[optB86b-vdW] rhombohedral Ge2S3 (R-3): average volume per atom = 24.4 Å³/atom